First-principles data

Q: What does r2SCAN meta-GGA give for monoclinic lanthanum calcium oxoborate (space group Cm) (remark: signs depend on the cell's orientation)?
A: The piezoelectric strain coefficient (d11) is 2.4 pC/N, the piezoelectric strain coefficient (d12) is 2.7 pC/N, the piezoelectric strain coefficient (d13) is -3.5 pC/N, the piezoelectric strain coefficient (d15) is 7.6 pC/N, the piezoelectric strain coefficient (d24) is 7.8 pC/N and the piezoelectric strain coefficient (d26) is 17.3 pC/N.

Q: What does r2SCAN+U and HSE06 give for Ca2VO4 (space group I-42d) (remark: signs depend on the cell's orientation)?
A: The piezoelectric strain coefficient (d14) is -1.3 pC/N and the piezoelectric strain coefficient (d36) is 16.3 pC/N.

Q: What does r2SCAN meta-GGA give for rhombohedral V₂Fe₃Ge₂ (space group R3m) (remark: signs depend on the cell's orientation)?
A: The piezoelectric strain coefficient (d15) is 7.4 pC/N, the piezoelectric strain coefficient (d22) is 8.1 pC/N, the piezoelectric strain coefficient (d31) is 2.5 pC/N and the piezoelectric strain coefficient (d33) is -4.7 pC/N.

Q: What does r2SCAN meta-GGA give for rhombohedral MgZn₂WO₆ (space group R3) (remark: signs depend on the cell's orientation)?
A: The piezoelectric strain coefficient (d11) is -2.4 pC/N, the piezoelectric strain coefficient (d14) is 1.4 pC/N, the piezoelectric strain coefficient (d15) is -9.8 pC/N, the piezoelectric strain coefficient (d22) is -0.7 pC/N, the piezoelectric strain coefficient (d31) is 3.0 pC/N and the piezoelectric strain coefficient (d33) is -8.9 pC/N.

Q: What does r2SCAN+rVV10 and r2SCAN give for tetragonal MgCdZn₂Se₄ (space group I4̄2m) (remark: signs depend on the cell's orientation)?
A: The piezoelectric strain coefficient (d14) is 6.1 pC/N and the piezoelectric strain coefficient (d36) is 3.7 pC/N.

Task: estimate the r2SCAN meta-GGA result for SrMgNiH4 (space group P213) (remark: signs depend on the cell's orientation).
Answer: piezoelectric strain coefficient (d14) -5.3 pC/N

Task: estimate the r2SCAN+rVV10 and r2SCAN result for monoclinic Sn₄Se₃S (space group Pm) (remark: signs depend on the cell's orientation).
Answer: piezoelectric strain coefficient (d11) -6.0 pC/N, piezoelectric strain coefficient (d12) 1.2 pC/N, piezoelectric strain coefficient (d13) 3.5 pC/N, piezoelectric strain coefficient (d15) -1.0 pC/N, piezoelectric strain coefficient (d24) 2.2 pC/N and piezoelectric strain coefficient (d26) -3.9 pC/N

Q: What does r2SCAN and PBEsol+U give for tetragonal PdAlCr₄S₈ (space group I4̄m2) (remark: signs depend on the cell's orientation)?
A: The piezoelectric strain coefficient (d15) is -4.1 pC/N and the piezoelectric strain coefficient (d31) is 1.9 pC/N.

Task: estimate the r2SCAN meta-GGA result for triclinic Ti₃TeO₈ (space group P1) (remark: signs depend on the cell's orientation).
Answer: piezoelectric strain coefficient (d11) -7.1 pC/N, piezoelectric strain coefficient (d12) -6.3 pC/N, piezoelectric strain coefficient (d13) -9.5 pC/N, piezoelectric strain coefficient (d14) -7.8 pC/N, piezoelectric strain coefficient (d15) 1.3 pC/N and piezoelectric strain coefficient (d16) 11.3 pC/N

Q: What does r2SCAN+U and HSE06 give for hexagonal Mn₃SnO₈ (space group P6₃mc) (remark: signs depend on the cell's orientation)?
A: The piezoelectric strain coefficient (d15) is 3.6 pC/N, the piezoelectric strain coefficient (d31) is 1.3 pC/N and the piezoelectric strain coefficient (d33) is -2.1 pC/N.

Q: What does r2SCAN+rVV10 and r2SCAN give for orthorhombic La₃AlS₆ (space group Cmc2₁) (remark: signs depend on the cell's orientation)?
A: The piezoelectric strain coefficient (d15) is 3.8 pC/N, the piezoelectric strain coefficient (d24) is -1.4 pC/N, the piezoelectric strain coefficient (d31) is 0.1 pC/N, the piezoelectric strain coefficient (d32) is -1.8 pC/N and the piezoelectric strain coefficient (d33) is -0.1 pC/N.

Q: What does r2SCAN+U and HSE06 give for MgV3O6 (space group P1) (remark: signs depend on the cell's orientation)?
A: The piezoelectric strain coefficient (d21) is -0.8 pC/N, the piezoelectric strain coefficient (d22) is -6.2 pC/N, the piezoelectric strain coefficient (d23) is 0.6 pC/N, the piezoelectric strain coefficient (d24) is 9.7 pC/N, the piezoelectric strain coefficient (d25) is 5.8 pC/N and the piezoelectric strain coefficient (d26) is -12.2 pC/N.

Q: What does r2SCAN meta-GGA give for monoclinic CuGa₅S₈ (space group C2) (remark: signs depend on the cell's orientation)?
A: The piezoelectric strain coefficient (d34) is -1.5 pC/N and the piezoelectric strain coefficient (d36) is 0.6 pC/N.

Q: What does r2SCAN and HSE06 give for monoclinic CaYO₂(O₂) (space group Cm) (remark: signs depend on the cell's orientation)?
A: The piezoelectric strain coefficient (d11) is 1.1 pC/N, the piezoelectric strain coefficient (d12) is -1.6 pC/N, the piezoelectric strain coefficient (d13) is 0.6 pC/N, the piezoelectric strain coefficient (d15) is 5.4 pC/N, the piezoelectric strain coefficient (d24) is 2.0 pC/N and the piezoelectric strain coefficient (d26) is 2.5 pC/N.

Task: estimate the r2SCAN meta-GGA result for trigonal BaSrZn₂O₂Se₂ (space group P3m1) (remark: signs depend on the cell's orientation).
Answer: piezoelectric strain coefficient (d15) -12.9 pC/N, piezoelectric strain coefficient (d22) 0.8 pC/N, piezoelectric strain coefficient (d31) -2.3 pC/N and piezoelectric strain coefficient (d33) 2.8 pC/N

Task: estimate the r2SCAN meta-GGA result for monoclinic Cu₂HgSiSe₃S (space group Cm) (remark: signs depend on the cell's orientation).
Answer: piezoelectric strain coefficient (d31) 1.5 pC/N, piezoelectric strain coefficient (d32) 1.1 pC/N, piezoelectric strain coefficient (d33) -1.0 pC/N and piezoelectric strain coefficient (d35) -0.6 pC/N

Task: estimate the r2SCAN meta-GGA result for monoclinic In₃GaN₄ (space group Cm) (remark: signs depend on the cell's orientation).
Answer: piezoelectric strain coefficient (d11) 2.3 pC/N, piezoelectric strain coefficient (d12) -3.6 pC/N, piezoelectric strain coefficient (d13) 1.0 pC/N, piezoelectric strain coefficient (d15) 8.0 pC/N, piezoelectric strain coefficient (d24) 0.2 pC/N and piezoelectric strain coefficient (d26) -7.7 pC/N

Q: What does r2SCAN meta-GGA give for MoO3 (space group Pc) (remark: signs depend on the cell's orientation)?
A: The piezoelectric strain coefficient (d11) is -68.5 pC/N, the piezoelectric strain coefficient (d12) is -48.3 pC/N, the piezoelectric strain coefficient (d13) is 104 pC/N, the piezoelectric strain coefficient (d15) is 15.3 pC/N, the piezoelectric strain coefficient (d24) is -48.9 pC/N and the piezoelectric strain coefficient (d26) is -343 pC/N.

Task: estimate the r2SCAN meta-GGA result for cubic TaMnFeGe (space group F4̄3m) (remark: signs depend on the cell's orientation).
Answer: piezoelectric strain coefficient (d14) -1.3 pC/N

Task: estimate the r2SCAN+rVV10 and r2SCAN result for monoclinic CdZnSe₂ (space group Cm) (remark: signs depend on the cell's orientation).
Answer: piezoelectric strain coefficient (d11) 3.1 pC/N, piezoelectric strain coefficient (d12) -0.9 pC/N, piezoelectric strain coefficient (d13) -2.0 pC/N, piezoelectric strain coefficient (d15) 1.9 pC/N, piezoelectric strain coefficient (d24) -5.7 pC/N and piezoelectric strain coefficient (d26) -1.7 pC/N

Task: estimate the r2SCAN+rVV10 and r2SCAN result for tetragonal Zn₂SnSe₄ (space group I4̄) (remark: signs depend on the cell's orientation).
Answer: piezoelectric strain coefficient (d14) -4.8 pC/N, piezoelectric strain coefficient (d15) 2.8 pC/N, piezoelectric strain coefficient (d31) 1.7 pC/N and piezoelectric strain coefficient (d36) -4.8 pC/N

Q: What does r2SCAN+U and PBEsol+U give for cubic GeV₄S₈ (remark: signs depend on the cell's orientation)?
A: The piezoelectric strain coefficient (d14) is -3.3 pC/N, the piezoelectric strain coefficient (d16) is -0.9 pC/N, the piezoelectric strain coefficient (d21) is -1.7 pC/N, the piezoelectric strain coefficient (d22) is 0.7 pC/N, the piezoelectric strain coefficient (d23) is 0.9 pC/N and the piezoelectric strain coefficient (d25) is -3.6 pC/N.

Q: What does r2SCAN meta-GGA give for MgIn2SnO6 (space group R3) (remark: signs depend on the cell's orientation)?
A: The piezoelectric strain coefficient (d11) is -0.6 pC/N, the piezoelectric strain coefficient (d14) is 1.7 pC/N, the piezoelectric strain coefficient (d15) is -0.6 pC/N, the piezoelectric strain coefficient (d22) is 0.4 pC/N, the piezoelectric strain coefficient (d31) is 0.2 pC/N and the piezoelectric strain coefficient (d33) is -3.9 pC/N.

Task: estimate the r2SCAN+U and HSE06 result for monoclinic ZnFeSnF₆ (space group C2) (remark: signs depend on the cell's orientation).
Answer: piezoelectric strain coefficient (d14) -12.2 pC/N, piezoelectric strain coefficient (d16) 16.6 pC/N, piezoelectric strain coefficient (d21) 0.0 pC/N, piezoelectric strain coefficient (d22) 17.6 pC/N, piezoelectric strain coefficient (d23) -3.4 pC/N and piezoelectric strain coefficient (d25) 3.8 pC/N